DFT results

We ran DFT (r2SCAN) on magnesium metaborate (MgB2O4) (C2/c) and found that its electronic dielectric permittivity ε_el (r2SCAN meta-GGA) is 2.86.

When neodymium oxysulfide (Nd2O2S) (P-3m1) is calculated with DFT (r2SCAN), the electronic dielectric permittivity ε_el (r2SCAN meta-GGA) is 4.89.

When SbSiTe3 (R-3) is calculated with DFT (r2SCAN), the electronic dielectric permittivity ε_el (r2SCAN meta-GGA) is 15.65.

We ran DFT (r2SCAN) on MgZnSi2P4 (I-4) and found that its electronic dielectric permittivity ε_el (r2SCAN meta-GGA) is 8.62.